Calculated properties

GaN, As substitutional on N neighboring a Ca substitutional on Ga, charge 0, spin 1/2, about C3v symmetry, nucleus: Ga with 3 N at 1.91 to 1.95 Å and 1 As at 2.28 Å, 2.28 Å from the atom with the most spin, mean of 3 alike / PBEsol on HSE06 geometries / quadrupole coupling eQVzz/h of ⁶⁹Ga: 17.5 MHz / net spin on the atom (in its Voronoi cell): 0.011 electrons